Calculated properties

- Pb2SnSi3C6 in P1: DFT-r2SCAN E_form 0.8 eV/atom